Computed values

Calculations on Ga4Ge4Te3S (#6) with r2SCAN+D3(BJ) yield a conduction-band effective mass of 0.17 m_0.
With GLLB-SC, we obtain for Cd2Si2P3As (C2) a conduction-band effective mass of 0.36 m_0.
With r2SCAN+D3(BJ), we obtain for a 2D sheet of hafnium disulphide (HfS2) (#166) (1L) a conduction-band effective mass of 0.45 m_0.
With HSE, we obtain for MnNiS2O8 (#164) (remark: doubtful) a conduction-band effective mass of 4.94 m_0.